r2SCAN on r2SCAN+rVV10 geometries run on HfS2 (P-3m1) with Cl on 1.04% of the S sites (3.1×10²⁰ cm⁻³), bulk layered crystal, periodic array of neutral dopants, at the undoped r2SCAN+rVV10 lattice, no spin-orbit coupling (remark: the same calculation in HSE06 missed its lab check) finished: optical effective mass (undoped host with as many electrons in rigid bands) = 0.668 m_e, unscreened plasma energy (undoped host with as many electrons in rigid bands) = 0.800 eV
r2SCAN meta-GGA run on F-43m BP with [Si_B] = 1.3×10²¹ cm⁻³ (3.12% of B sites), periodic charge-neutral doping, pristine r2SCAN lattice constants, SOC not included (remark: the same calculation in HSE06 missed its lab check) finished: optical effective mass (undoped host with as many electrons in rigid bands) = 0.414 m_e, unscreened plasma energy (undoped host with as many electrons in rigid bands) = 2.11 eV